Within r2SCAN+rVV10, CoCd4Po5 (I-4) is found to have a NN Co–Po separation of 2.66 Å and a NN Cd–Po separation of 2.90 Å.